First-principles data

Compound & Symmetry & Functional & Result \\
\hline
Rb₂CoS₂ & Ibam & r2SCAN+rVV10 & first-order pressure coefficient of the electronic gap -25.8 meV/GPa; calculated volumetric deformation potential of the energy gap 0.75 eV; calculated direct band gap deformation potential ∂Eg,dir/∂ln V 0.65 eV; d(log moment)/d(log volume) 0.20; bulk modulus 28.9 GPa \\
Ti3BiTe & P21/m & r²SCAN & D(EF) with spin-orbit interaction 0.55 per eV per atom \\
Y₃CuGe₂ & Pnma & r²SCAN & mean atomic volume 23 Å³ per atom \\
Sc₂Mg₃Zr₂ & Cmmm & r²SCAN & NN Mg–Mg separation 3.13 Å; first-neighbor distance r(Sc–Zr) 3.15 Å \\
NaOs2O2Cl6 & Immm & r2SCAN+rVV10 & mean atomic volume 20 Å³ per atom \\
ScPt2Zn2 & P21/m & r²SCAN & optical absorption per unit volume of a small spherical particle in water between 400 and 700 nm 17 μm²/μm³; optical absorption per unit volume of a small spherical particle in water between 700 and 1350 nm 5.3 μm²/μm³ \\
Sc₄W₂Sn₃C₃ & C2/c & r²SCAN & ⟨V_Bader⟩(Sc) 10.4 Å³; ⟨V_Bader⟩(W) 16.6 Å³; ⟨V_Bader⟩(Sn) 27.0 Å³; ⟨V_Bader⟩(C) 13.7 Å³ \\
USbTe & P4/nmm & r2SCAN+rVV10 & worst-axis ρ0λ 236 ×10⁻¹⁶ Ω m²; charge-current spin polarization Pj -74 % \\